DFT results

NaAl11N12 (P1), close pair; SOGGA (remark: doubtful: the moment doesn't fit the electron count, so bands are partly filled on this k-mesh); total magnetic moment per cell: 2.335 Bohr magnetons; maximum local spin moment: 0.369 Bohr magnetons
Cu$_{2}$MgSc (P6$_{3}$/mmc); PET-OMat-S (machine-learned potential); softest optical mode frequency at q = 0 (negative if unstable): 96.73 cm-1
K5PdO2Br (P4/mmm), Ca substituting for K (10-fold site), 1 in 20; GGA-PBEsol (remark: doubtful: the moment doesn't fit the electron count, so bands are partly filled on this k-mesh); calculated largest spacing between adjacent energy levels near the Fermi level: 0.292 eV; calculated E$_{gap}$ (HOMO-LUMO): 0.000 eV
ordered Sc$_{0.5}$In$_{0.5}$N (Pmma); vdW-DF-cx (remark: doubtful); hole conductivity effective mass (directional harmonic mean): 0.529 m_0
CaIrLa$_{2}$, (11-20) film, about 8 Å thick (on the ordered crystal's own axes), with Ba for the outermost Ca; GGA-PBEsol; mean NN distance: 3.056 Å; vertical height h between the lowest and highest atoms: 6.623 Å; distance from a substituted site to the nearest host atom in the film: 4.183 Å
Cu$_{4}$MoO$_{14}$W$_{3}$ (P1); GGA-PBEsol; bulk modulus B: 76 GPa
Nb$_{4}$O$_{15}$Sr$_{5}$ (P$\bar{3}$m1); GGA-PBEsol; m$_{e}$*: 0.77 m_0
Y2ScIrGa3SnGe (Pm); r²SCAN; D(E) averaged from about 0.4 eV below to about 0.4 eV above E$_{F}$: 0.303 states/eV per atom; modulus of rigidity (Hill average): 58.96 GPa; E$_{Hill}$: 146.1 GPa; formation energy referenced to the Amm2 phases of Y$_{2}$ScIrGa$_{3}$Ge$_{2}$ and Y$_{2}$ScIrGa$_{3}$Sn$_{2}$: 9.367 meV per atom; Poisson's ratio (Voigt–Reuss–Hill average): 0.239; longitudinal sound velocity v$_{l}$ (polycrystalline): 4.770 km s⁻¹
Co$_{5}$Ir$_{3}$Ru$_{4}$ (C2); TM; D(E) averaged from about 0.4 eV below to about 0.4 eV above E$_{F}$: 1.248 states/eV per atom
CaCu$_{6}$Mg$_{6}$ (C2/m), manganese-for-copper substitution (Mn$_{Cu}$) (site 2 of 2), 1 in 12; GGA-PBEsol; D(E) averaged from about 0.4 eV below to about 0.4 eV above E$_{F}$: 0.462 states/eV per atom; spin polarization near E$_{F}$: -8.39 %; total magnetic moment per cell: 3.083 Bohr magnetons; maximum local spin moment: 3.307 Bohr magnetons
Cu$_{2}$Li$_{2}$S$_{4}$Ti (I$\bar{4}$2m), (001) facet, 5.6 Å film; HSE06; electron affinity χ: 2.11 eV
Li$_{2}$O (P4$_{2}$/mnm), (001) facet, 9.2 Å film; GW (G0W0@r2SCAN) (remark: doubtful); calculated E$_{g}$: 5.62 eV [expt.: bulk Li2O (Fm-3m): band gap = 8.0 eV (single crystal)]